DFT results

Crystal, Symmetry, Case, Functional, Result
(010)-oriented TiIn2 surface, Cmmm, 13.1 Å thick film, r²SCAN+SOC, DOS within ~0.2 eV of E_F 0.461 states/eV per atom
CaSc4Ni5, P4/mmm, "(110) surface, 6.7 Å film", DFT-PBEsol, work function 3.46 eV
(110)-oriented CuPtSb surface, F-43m, 8.6 Å thick film, DFT-PBEsol, E_surf 0.99 J/m²
Fe3Co5, R-3m, "gallium substitutional on cobalt (next to 8 Co), 1 out of 20", PET-OMat-S (machine-learned potential), energy of substitution -0.91 eV
(100)-oriented YPtZnAl2 surface, I4mm, 6.1 Å thick film, DFT-r2SCAN, theoretical E_g 0.00 eV
MgCu5, R32, "neutral copper vacancy (next to 10 Cu and 2 Mg), Mg-rich environment, 24 atoms per supercell", DFT-r2SCAN, defect formation enthalpy ΔH_f 1.09 eV
Hf2TaS4Te2, P3m1, "vanadium substitutional on tantalum, 1 out of 4", HSE06+D3(BJ), DOS within ~0.4 eV of E_F 0.199 states/eV per atom; spin polarisation near the Fermi level -0.36 %; total magnetization of the cell 2.994 μ_B; largest atomic spin magnetic moment 2.365 μ_B
(001)-oriented VSn surface, I4/mmm, 14.8 Å thick film, DFT-r2SCAN, work function 4.46 eV